Calculated properties

| Formula | Space group | Functional | Result |
|---|---|---|---|
| La3IrSn | Pnma, no. 62 | r2SCAN meta-GGA | formation energy per atom -0.86 eV/atom |
| LaPd4In8 | I4/mmm, no. 139 | r2SCAN meta-GGA | resistivity–mean free path product along the worst axis 19.3 ×10⁻¹⁶ Ω m² |